formula & symmetry & functional & formation energy [eV per atom] \\
\hline
Pb₃GeO₅ & P2₁ & DFT (r2SCAN) & -1.48 \\
Ru₃CeB₂ & P6/mmm & DFT (r2SCAN) & -0.54 \\
BaCd & Cmcm & r²SCAN+rVV10 & -0.30 \\
Al₃YGe₃ & R3̄ & DFT (r2SCAN) & -0.35 \\